{"compound": "PtRh3Ca2As4", "space_group": "P-4m2, no. 115", "method": "r2SCAN", "saturation magnetic polarisation Js [T]": 0.038, "spin polarization at the Fermi level [%]": -7}
{"compound": "Al2Zn3Ag2", "space_group": "C2/m, no. 12", "method": "r2SCAN", "average Ag Bader charge [e]": -0.82, "average Zn Bader charge [e]": 0.02, "average Al Bader charge [e]": 0.79}
{"compound": "PtMg8Ge2", "space_group": "C2/m, no. 12", "method": "r2SCAN", "unscreened intraband plasma energy [eV]": 3.42, "smallest principal value of unscreened ħω_p [eV]": 2.97, "energy of the lowest plasmon mode [eV]": 13.16, "percentage of solar radiation absorbed by an opaque slab [%]": 39, "T_vis of a 10 nm film [%]": 14, "width of the hyperbolic region [eV]": 0.00}
{"compound": "Sc5Sb2As", "space_group": "Pnma", "method": "r2SCAN", "number of 3d electrons per scandium atom in filled states": 1.9, "occupied Sc 3d band centre relative to EF [eV]": -1.76, "number of 5s electrons per antimony atom in filled states": 1.5, "occupied Sb 5s band centre relative to EF [eV]": -10.13, "number of 5p electrons per antimony atom in filled states": 4.0, "occupied Sb 5p band centre relative to EF [eV]": -3.35}
{"compound": "TaCs2Cl4F2", "space_group": "C2/m, no. 12", "method": "r²SCAN+rVV10", "me* [m_0]": 18.00}
{"compound": "Ta6Ba3Si4O26", "space_group": "P-62m, no. 189", "method": "r2SCAN", "pressure coefficient of the band gap dE_g/dP [meV/GPa]": 44.8, "computed band gap volume deformation potential [eV]": -4.96, "computed aV (lowest direct gap) [eV]": -4.77, "bulk modulus (K) [GPa]": 111}
{"compound": "CoMgF4", "space_group": "I4_1md, no. 109", "method": "r²SCAN+U", "magnitude of e²qQ/h at the Co site [MHz]": 99.4, "maximum cobalt nuclear quadrupole resonance (NQR) frequency [MHz]": 21.3}
{"compound": "Fe2Nb2Y", "space_group": "I4/mmm, no. 139", "method": "r2SCAN", "cell volume per atom [Å³ per atom]": 18.1}
{"compound": "SnCdPb2Cl8", "space_group": "P2/m, no. 10", "method": "r²SCAN + spin-orbit coupling", "valence-band spin splitting [meV]": 0.00, "VB spin-splitting coefficient α [eV Å]": 0.00, "conduction-band spin splitting [meV]": 0.00, "conduction-band spin-splitting coefficient α [eV Å]": 0.00}
{"compound": "Os2TlLiO8", "space_group": "C2/m, no. 12", "method": "r2SCAN", "plasma frequency [eV]": 0.26, "vF,rms [×10⁵ m/s]": 1.12, "electrical resistivity times electron MFP [×10⁻¹⁶ Ω m²]": 975, "minimum unscreened plasma frequency [eV]": 0.16, "maximum Drude plasma frequency [eV]": 0.37, "figure of merit ρλ along the optimal transport axis [×10⁻¹⁶ Ω m²]": 505}
{"compound": "Sc2Cu2Sn", "space_group": "P4/mbm", "method": "r2SCAN", "bulk resistivity times mean free path along the axis where the product is largest [×10⁻¹⁶ Ω m²]": 46.3}
{"compound": "Al3NiTi2", "space_group": "P6_3/mmc, no. 194", "method": "r2SCAN", "computed bandgap [eV]": 0.00}